First-principles data

r2SCAN gives tetragonal intermetallic MgIn$_{9}$Ga$_{2}$ (P4/mmm) a width of the hyperbolic frequency range of 0.00 eV and a mean ε2 over 800–2500 nm (interband only, no Drude term) of 87. r2SCAN gives Mg2In3Sn3 (Pmmm) (remark: metallic, and in good metals electrons carry most of the heat) a B/G of 5.40, a longitudinal elastic wave velocity (v$_{l}$) of 3.07 km s⁻¹, a transverse sound velocity of 1.18 km s⁻¹, a mean acoustic wave velocity of 1.34 km s⁻¹, a Θ$_{D}$ of 137 K and a minimum lattice thermal conductivity κ$_{min}$ of 0.35 W/(m K). r2SCAN+rVV10 shifted to the HSE06 gap predicts that hexagonal Ba$_{3}$PN (P6$_{3}$/mmc) has an ordinary index n$_{o}$ at 589 nm (E ⊥ c) of 3.53 and a RI at 589 nm (along c) of 3.44. r2SCAN+U shifted to the HSE06 gap predicts that monoclinic MoPbP$_{2}$O$_{8}$ (C2/c) has a refractive index at 589 nm for light polarized nearly perpendicular to the ab plane of 1.89, an index of refraction for b-polarized light (589 nm) of 1.90 and an index of refraction at 589 nm along a principal axis tilted 6° from a of 3.50.